Simulation summary

Crystal, Space group, System, observed, Theory, Remark, Formation enthalpy [eV]
Nb3CN2, R32, "neutral C-on-N antisite, 24-atom cell, from the pure elements", -, PET-OMat-S (machine-learned potential), -, 2.0
Pt, -, "neutral monovacancy, 27-atom supercell, elemental reference states", "Pt (fcc, Fm-3m): vacancy formation energy 1.5 eV", PBE, doubtful: it includes the strain energy of another functional's geometry, 0.3
quartz (SiO₂), P3₂21, "neutral oxygen self-interstitial, 27-atom simulation cell, O-rich chemical potentials", -, MACE-MPA-0+D3(BJ) (machine-learned potential), -, 2.1
Ta₈C₅, R3̄m, "neutral tantalum monovacancy (3-fold site), 26-atom simulation cell, Ta-rich chemical potentials", -, LAK, doubtful: it includes the strain energy of another functional's geometry, 2.7
Nb₂GaC, P6₃/mmc, "neutral gallium monovacancy, 32-atom supercell, elemental reference states", -, LDA, -, 2.9
ordered WS₁.₅Te₀.₅, P3m1, "neutral tellurium on the tungsten site (next to 6 S), 24-atom supercell, elemental reference states", -, SevenNet-l3i5 (machine-learned potential), doubtful: it includes the strain energy of another functional's geometry, 5.3
GaSb, -, "neutral antimony monovacancy, 32-atom simulation cell, Sb-rich chemical potentials", -, r²SCAN, doubtful, 3.2
SnSi4, Cm, "neutral Sn vacancy (site 1 of 2), 30-atom cell, Si-rich", -, SCAN, doubtful: it includes the strain energy of another functional's geometry, 3.4